DFT results

Al2 Ho5 Ir2 Tm3 (space group No. 216) by r2SCAN (remark: 4f moments left out) → magnetic moment 0.0 μB per atom
Al2PI2Cl (space group I-42d) by r2SCAN → magnetic moment 0.0 μB per atom
Ge2 O6 Si1 (space group No. 72) by HSE06 → magnetic moment 0.0 μB per atom
Ca1 Cs2 O4 Si1 (space group No. 29) by r2SCAN → magnetic moment 0.0 μB per atom
Mg1 O2 V1 (space group No. 227) by HSE06 → magnetic moment 0.0 μB per atom
Ag1 K1 Li2 O7 P2 (space group No. 20) by r2SCAN+rVV10 → magnetic moment 0.0 μB per atom
Ge3 Si1 W2 (space group No. 115) by r2SCAN → magnetic moment 0.0 μB per atom
P8 Sb1 (space group No. 12) by r2SCAN+rVV10 → magnetic moment 0.0 μB per atom
Ag2 F4 Zn1 (space group No. 61) by r2SCAN → magnetic moment 0.0 μB per atom
O2 Rb1 Ti1 (space group No. 166) by LDA → magnetic moment 0.0 μB per atom
Ba2GaRhSe5 (space group P-1) by r2SCAN → magnetic moment 0.0 μB per atom
Fe1 Rh2 Zn1 (space group No. 139) by r2SCAN → magnetic moment 1.1 μB per atom
RaHfN2 (space group P4/nmm) by r2SCAN → magnetic moment 0.0 μB per atom
Fe2 La3 Sb6 (space group No. 67) by r2SCAN → magnetic moment 0.0 μB per atom
Al4 Ba1 In2 Se8 (space group No. 89) by r2SCAN+rVV10 → magnetic moment 0.0 μB per atom
K2Sn2O3 (space group P41212) by r2SCAN+rVV10 → magnetic moment 0.0 μB per atom
Ir6 La12 Ru1 (space group No. 148) by r2SCAN → magnetic moment 0.0 μB per atom
In8Al8Se7S9 (space group P-1) by r2SCAN → magnetic moment 0.0 μB per atom
Ni4 V3 (space group No. 139) by r2SCAN (remark: the magnetic order is undecided) → magnetic moment 0.1 μB per atom
Be1 S3 Sr2 (space group No. 62) by HSE06 → magnetic moment 0.0 μB per atom
F2 H2 Hg1 O1 (space group No. 4) by r2SCAN+rVV10 → magnetic moment 0.0 μB per atom
Fe1 Ge3 Mn5 (space group No. 193) by r2SCAN (remark: the magnetic order is undecided) → magnetic moment 0.0 μB per atom
Ru2Al2Si (space group I4/mmm) by r2SCAN → magnetic moment 0.0 μB per atom
Ag2 Hf3 Os2 (space group No. 139) by PBEsol → magnetic moment 0.0 μB per atom